HSE run on BaCu₂SiS₄ in P3₁21, no. 152 finished: heat of formation = -1.11 eV atom⁻¹
r²SCAN+rVV10 run on SmIO₅ in C2/c, no. 15 finished: heat of formation = -1.65 eV atom⁻¹
HSE run on CdAlSbTe in Pmn2₁, no. 31 finished: heat of formation = -0.43 eV atom⁻¹
r²SCAN+rVV10 run on Ni₃Te₂ in P2₁/m, no. 11 finished: heat of formation = -0.16 eV atom⁻¹
r²SCAN+U run on GeV₃O₉ in P4/ncc, no. 130 finished: heat of formation = -2.21 eV atom⁻¹
r²SCAN+rVV10 run on VMo₂O₈ in C2/m, no. 12 finished: heat of formation = -2.20 eV atom⁻¹
r²SCAN+rVV10 run on BaGe₇N₁₀ in Pc, no. 7 finished: heat of formation = -0.35 eV atom⁻¹
r²SCAN run on Ti₃MoC₃ in Cmcm, no. 63 finished: heat of formation = -0.76 eV atom⁻¹
r²SCAN run on LaSiO₃F in P-62c, no. 190 finished: heat of formation = -3.64 eV atom⁻¹
r²SCAN+U run on Ca₈TaMo₁₅O₃₂ in C2, no. 5 finished: heat of formation = -2.38 eV atom⁻¹
r²SCAN run on MgV₃₆Rh₁₇C₁₈ in P-6m2, no. 187 finished: heat of formation = -0.53 eV atom⁻¹
r²SCAN+rVV10 run on ordered Cd₀.₇₅Zn₀.₂₅S in P-43m, no. 215 finished: heat of formation = -0.82 eV atom⁻¹
r²SCAN run on Ca₁₂Ga₁₄O₃₃ in I-4, no. 82 finished: heat of formation = -2.56 eV atom⁻¹
HSEsol run on Mg₈Cd₁₆OSe₁₅S₈ in P1, no. 1 finished: heat of formation = -1.00 eV atom⁻¹
r²SCAN+rVV10 run on ordered Tl₂Te₀.₅Se₂.₅ in P-1, no. 2 finished: heat of formation = -0.25 eV atom⁻¹
r²SCAN run on Cu₃InO₆ in C2/m, no. 12 finished: heat of formation = -0.79 eV atom⁻¹
r²SCAN run on CaLa₂Sb₂ in P4/mbm, no. 127 finished: heat of formation = -1.27 eV atom⁻¹
r²SCAN run on NiAl2 in I4/mmm finished: heat of formation = -0.48 eV atom⁻¹
r²SCAN run on Ba2N in R-3m finished: heat of formation = -0.59 eV atom⁻¹
r²SCAN run on CaPt₅ in P6/mmm, no. 191 finished: heat of formation = -0.59 eV atom⁻¹
r²SCAN run on ScZn2 in P6/mmm finished: heat of formation = -0.41 eV atom⁻¹
r²SCAN run on Zr₃ZnN in Cmcm, no. 63 finished: heat of formation = -1.01 eV atom⁻¹
HSE run on chalcopyrite LiAlTe₂ finished: heat of formation = -0.86 eV atom⁻¹
r²SCAN0 run on Y₁₁Al₂₀MoO₄₈ in F222, no. 22 finished: heat of formation = -3.56 eV atom⁻¹
r²SCAN+rVV10 run on NiVTe₂ in P-3m1, no. 164 finished: heat of formation = -0.31 eV atom⁻¹
r²SCAN run on AuSi in Cmcm finished: heat of formation = -0.01 eV atom⁻¹
r²SCAN+rVV10 run on Hf₄PtAg in P4/mmm, no. 123 finished: heat of formation = -0.45 eV atom⁻¹
r²SCAN run on W₅Mo₄ in I4/mmm, no. 139 finished: heat of formation = 0.01 eV atom⁻¹
r²SCAN run on LaMgH₅ in Cmcm, no. 63 finished: heat of formation = -0.48 eV atom⁻¹
r²SCAN+rVV10 run on Cr2TcSe4 in C2/m finished: heat of formation = -0.64 eV atom⁻¹
r²SCAN run on perovskite NdVO₃ finished: heat of formation = -3.26 eV atom⁻¹
r²SCAN run on HfNi₁₂Ga₃ in P4/mmm, no. 123 finished: heat of formation = -0.33 eV atom⁻¹